Simulation summary

Formula  System  Functional  Remark  2D electric polarization along the upward surface normal [pC/m]  Electrostatic potential step ΔV (upper minus lower vacuum) [V]
α-In2Se3-type monolayer Ga2SSe2 (S-Ga-Se-Ga-Se, bottom to top)  geometry optimized from a polar guess, CN 4 metal at the bottom and CN 6 metal at the top  HSE06 on r²SCAN+rVV10 geometries  not checked against measurements  -10.75  -1.214